DFT-LDA gives La-doped tetragonal (P42/nmc) Hf0.5Zr0.5O2 with La on 12.5% of cation sites and compensating vacancies on 3.12% of O sites (clamped to the polar phase's (001) plane at +2% biaxial strain, in its own lowest orientation, one quasi-random Hf14Zr14La4O62 cell) (remark: not checked against measurements; the tetragonal cell is distorted, and is tetragonal only on average) a direction-averaged optical permittivity of 5.23.

GGA-PBEsol predicts that magnesium-doped ZrO2 in the polar Pca2_1 phase, Mg on 6.25% of cation sites with compensating V_O on 3.12% of O sites ((001) film at 0% biaxial strain, one quasi-random Zr30Mg2O62 cell) (remark: not checked against measurements) has a direction-averaged optical permittivity of 5.33.

r²SCAN gives Ga-doped tetragonal (P42/nmc) ZrO2 with Ga on 12.5% of cation sites and compensating vacancies on 3.12% of O sites (clamped to the polar phase's (111) plane at +2% biaxial strain, in its own lowest orientation, one quasi-random Zr28Ga4O62 cell) (remark: not checked against measurements; the tetragonal cell is distorted, and is tetragonal only on average) a direction-averaged optical permittivity of 4.85.

DFT-LDA gives monoclinic P21/c HfO2 with 18.8% cation-site Lu doping and 4.69% of O sites vacant for charge compensation (stress-free, one quasi-random Hf26Lu6O61 cell) (remark: not checked against measurements) a direction-averaged optical permittivity of 4.78.

r2SCAN+rVV10 predicts that polar orthorhombic (Pca21) HfO2 with Ti on 18.8% of the cation sites (stress-free, one quasi-random Hf26Ti6O64 cell) (remark: not checked against measurements) has a direction-averaged optical permittivity of 5.13.

r2SCAN+rVV10 gives P42/nmc tetragonal ZrO2:(Gd,F), Gd on 6.25% of cation sites, F on 3.12% of anion sites (stress-free, one quasi-random Zr30Gd2O62F2 cell) (remark: not checked against measurements) a direction-averaged optical permittivity of 4.98.

HSE gives P42/nmc tetragonal HfO2 containing 6.25% silicon on the metal sites (stress-free, one quasi-random Hf30Si2O64 cell) (remark: not checked against measurements; the tetragonal cell is distorted, and is tetragonal only on average; the cell is held, and may deform if free) a direction-averaged optical permittivity of 4.35.

r2SCAN+rVV10 gives polar o-ZrO2 co-doped with cation-site La (6.25%) and anion-site H (3.12%) (stress-free, one quasi-random Zr30La2O62H2 cell) (remark: not checked against measurements) a direction-averaged optical permittivity of 5.05.

DFT-LDA predicts that tetragonal (P42/nmc) ZrO2 with Y on 6.25% of the cation sites and compensating vacancies on 1.56% of the O sites (clamped to the polar phase's (001) plane at 0% biaxial strain, in its own lowest orientation, one quasi-random Zr30Y2O63 cell) (remark: not checked against measurements) has a direction-averaged optical permittivity of 5.46.

r2SCAN+rVV10 gives tetragonal (P42/nmc) ZrO2 with La on 12.5% of the cation sites, Ti on 6.25% of the cation sites and compensating vacancies on 3.12% of the O sites (stress-free, one quasi-random Zr26La4Ti2O62 cell) (remark: not checked against measurements; the tetragonal cell is distorted, and is tetragonal only on average) a direction-averaged optical permittivity of 5.04.

DFT-LDA gives P42/nmc tetragonal Hf0.5Zr0.5O2 containing 6.25% germanium on the metal sites (clamped to the polar phase's (111) plane at -1% biaxial strain, in its own lowest orientation, one quasi-random Hf15Zr15Ge2O64 cell) (remark: not checked against measurements; the tetragonal cell is distorted, and is tetragonal only on average) a direction-averaged optical permittivity of 5.27.

r2SCAN+rVV10 predicts that tetragonal (P42/nmc) Hf0.5Zr0.5O2 (clamped to the polar phase's (101) plane at +1% biaxial strain, in its own lowest orientation, one quasi-random Hf16Zr16O64 cell) (remark: not checked against measurements) has a direction-averaged optical permittivity of 4.93.

GGA-PBEsol predicts that polar orthorhombic (Pca21) ZrO2 with Sr on 3.12% of the cation sites and W on 3.12% of the cation sites (stress-free, one quasi-random Zr30SrWO64 cell) (remark: not checked against measurements) has a direction-averaged optical permittivity of 5.55.

DFT-LDA gives HfO2:Te (Pca2₁, Te on 12.5% of cation sites) (stress-free, one quasi-random Hf28Te4O64 cell) (remark: not checked against measurements) a direction-averaged optical permittivity of 5.50.

HSE gives HfO2:Sn (Pca2₁, Sn on 3.12% of cation sites) (stress-free, one quasi-random Hf31SnO64 cell) (remark: not checked against measurements) a direction-averaged optical permittivity of 4.42.

r2SCAN+rVV10 predicts that P42/nmc tetragonal Hf0.5Zr0.5O2 containing 6.25% titanium on the metal sites (clamped to the polar phase's (001) plane at -1% biaxial strain, in its own lowest orientation, one quasi-random Hf15Zr15Ti2O64 cell) (remark: not checked against measurements) has a direction-averaged optical permittivity of 5.00.